Calculated properties

CaSrO2 [P4/mmm], point defect V_O^{×} (next to 4 Ca and 2 Sr), 32-atom supercell, elemental reference states by DFT-PBEsol => formation enthalpy 6.48 eV
GaIn2P3 [Cm], point defect V_In^{×} (site 3 of 4), 36-atom supercell, elemental reference states by DFT-HSE06 (remark: doubtful: it includes the strain energy of another functional's geometry) => formation enthalpy 5.10 eV
In5P4As [C2/m], point defect O_i^{×}, 30-atom supercell, elemental reference states by DFT-r2SCAN => formation enthalpy -2.31 eV
AgRhMg5 [P4/mmm], point defect V_Rh^{×}, 28-atom supercell, elemental reference states by mBEEF (remark: doubtful: it includes the strain energy of another functional's geometry) => formation enthalpy 2.24 eV
In2NP [Pmm2], neutral In vacancy (next to 4 P), 24-atom cell, from the pure elements by PET-OMat-S (machine-learned potential) => formation enthalpy 1.79 eV
Ga4In3As7 [R3], point defect V_As^{×} (site 2 of 3), 28-atom supercell, elemental reference states by SG4 (remark: doubtful: it includes the strain energy of another functional's geometry) => formation enthalpy 3.28 eV
Al5GaPAs5 [Pmm2], point defect V_As^{×} (site 4 of 5), 24-atom supercell, elemental reference states by DFT-HSE06 (remark: doubtful: it includes the strain energy of another functional's geometry) => formation enthalpy 4.29 eV
Hf8C3N3S2 [P-3m1], point defect V_Hf^{×} (next to 6 N), 48-atom supercell, elemental reference states by DFT-r2SCAN => formation enthalpy 1.74 eV
InAg2Zr [Fm-3m], point defect V_In^{×}, 32-atom supercell, elemental reference states by DFT-r2SCAN (remark: doubtful) => formation enthalpy 1.74 eV
Pd9ZrHf2 [P4/mmm], point defect V_Pd^{×} (site 2 of 4), 24-atom supercell, elemental reference states by SOGGA (remark: doubtful: it includes the strain energy of another functional's geometry) => formation enthalpy 2.82 eV
AlRb6Sb3 [P2_1/m], point defect Rb_i^{×}, 40-atom supercell, elemental reference states by SevenNet-l3i5 (machine-learned potential) => formation enthalpy 0.55 eV
In7P3As4 [R3m], point defect V_In^{×} (site 4 of 7), 42-atom supercell, elemental reference states by r2SCAN+D3(BJ) (remark: doubtful: it includes the strain energy of another functional's geometry) => formation enthalpy 4.15 eV